[r2SCAN] gold at the Σ13 (510)[001] symmetric tilt boundary of body-centered cubic Mo, solute at the most compressed Mo site of the GB, 1 atom per 0.76 nm² (remark: this method missed its lab check): segregation energy relative to a substitutional site in bulk Mo (negative = favorable segregation) = -0.25 eV